Simulation summary

compound, space group, functional, DOS within ~0.4 eV of E_F [states/eV per atom]
cubic AgSnBi, No. 216, HSE12s, 0.314